| Crystal | Case | Theory | Remark | Result |
|---|---|---|---|---|
| clean Cu(110) | ordered monolayer of the amine C6H7N (R-NH2 → RNH2*, R = phenyl), Γ = 4.46 molecules nm⁻², 2/cell | BEEF-vdW on rev-vdW-DF2 geometries | this kind of calculation missed its lab check; such changes were mostly too negative; a thicker slab binds a little more weakly | WF shift vs. uncoated substrate -1.66 eV |
| clean alpha-Al2O3 (1-102) | ordered monolayer of the thiol C8H18S (R-SH → RS* + H*, R = octyl, H* on a surface anion), Γ = 2.74 molecules nm⁻², 2/cell | BEEF-vdW on rev-vdW-DF2 geometries | this kind of calculation missed its lab check; such changes were mostly too negative | work function change upon coating (vacuum level shift, no band bending) 0.08 eV |
| clean RuAl(110) surface | ordered monolayer of the alcohol C12H26O (R-OH → RO* + ½ H2, R = dodecyl), Γ = 3.19 molecules nm⁻², 2/cell | BEEF-vdW on rev-vdW-DF2 geometries | this kind of calculation missed its lab check; r2SCAN+rVV10's magnetism here may be an artefact; such changes were mostly too negative | WF shift vs. uncoated substrate -1.58 eV |
| clean GaN(10-10) surface | ordered monolayer of the phosphonic acid C11H25O4P (R-PO(OH)2 → RPO3H* + H*, R = 11-hydroxyundecyl, H* on a surface anion), Γ = 4.06 molecules nm⁻², 2/cell | optB88-vdW on rev-vdW-DF2 geometries | this kind of calculation missed its lab check; such changes were mostly too negative; protons moved, so the layer isn't quite the equation's product | work function change upon coating (vacuum level shift, no band bending) 1.43 eV |